Simulation summary

| formula | case | theory | remark | areal density of contacts from the film's O to the electrode's Au [per nm²] | shortest length of contacts from the film's O to the electrode's Au [Å] | mean length of contacts from the film's O to the electrode's Au [Å] | areal density of contacts from the film's Zr to the electrode's Au [per nm²] | shortest length of contacts from the film's Zr to the electrode's Au [Å] | mean length of contacts from the film's Zr to the electrode's Au [Å] |
|---|---|---|---|---|---|---|---|---|---|
| shorted ZrO2-based FeCAP (Pca21 phase, (111) orientation) with Au(111) electrodes | 6 cation planes thick, fcc Au strained to fit the film, abrupt single-domain model, polarization counted from cubic fluorite, at the interface that the polarization points toward | r²SCAN+rVV10 | not checked against measurements; the electrode is strained by up to 6.8%; an electrode reconstructed | 2.2 | 2.25 | 2.25 | 15.3 | 3.06 | 3.34 |